First-principles data

[GGA-PBEsol] Pb₂FeTaO₆ in No. 38, neutral point defect V_Pb, 30-atom cell (remark: not the ground state; doubtful: the moment doesn't fit the electron count, so bands are partly filled on this k-mesh): electronic DOS in a window of about ±0.4 eV centered on the Fermi energy = 0.214 states/eV per atom, spin polarization around the Fermi energy = -34.66 %, total spin moment per cell = 11.86 μB, largest atomic spin magnetic moment = 3.221 μB
[HSE] CaYRh₄Ge₄ in No. 65, point defect Ir_Rh, 1 in 12: electronic DOS in a window of about ±0.4 eV centered on the Fermi energy = 0.305 states/eV per atom
[HSE] C15 NbCr₂, point defect Al_Nb, 1 in 8: electronic DOS in a window of about ±0.4 eV centered on the Fermi energy = 0.516 states/eV per atom
[GGA-PBEsol] MgFePd₆ in No. 123: electronic DOS in a window of about ±0.4 eV centered on the Fermi energy = 0.856 states/eV per atom, spin polarization around the Fermi energy = -12.16 %, largest atomic spin magnetic moment = 3.247 μB